1. monoclinic LiTlSrO3 [P2_1/m]: r²SCAN ΔHf -1.84 eV per atom